Simulation summary

Q: What does r2SCAN+rVV10 give for the reaction [C6H6N]* + HfCp2Cl2 → Cl* + [C6H6N]Hf(C5H5)2Cl* (HfCp2Cl2 = dichlorobis(cyclopentadienyl)hafnium) at a full inhibitor layer of aniline (bound by aniline → C6H6N* + ½ H2; 2.7 per nm²) on bare W(110) surface (A = 1.48 nm² per cell) (remark: an unconfirmed saddle)?
A: The atoms-in-molecules (AIM) charge of the reacting W atom at the transition state is 0.05 e, the atoms-in-molecules (AIM) charge of the reacting N atom at the transition state is -1.22 e, the atoms-in-molecules (AIM) charge of the reacting Hf atom at the transition state is 2.24 e and the atoms-in-molecules (AIM) charge of the reacting Cl atom at the transition state is -0.70 e.